When amorphous InGaZnO4 (quenching rate = 3 K/ps) with one O atom replaced by N (O site originally coordinated by Zn (1.99 Å) and two In (2.03 and 2.05 Å)) is calculated with r²SCAN (remark: a learned potential made the glass; not checked against measurements, and a related check on crystals missed; one site in one model), the V_O filling energy per ½N2 (charge 0 vacant, -1 occupied, ε_F at the CBM, negative if energy is released) is 1.15 eV and the V_O filling energy per ½N2 (charge +2 vacant, -1 occupied, ε_F at the CBM, negative if energy is released) is 0.72 eV.